Simulation summary

Within r²SCAN, Ga₂AlP₂As (Imm2) ((010)-plane biaxial strain: +1%) is found to have an E_strain of 2.278 meV/atom and a direction-averaged in-plane stress σip (positive for tension) of 1.794 GPa.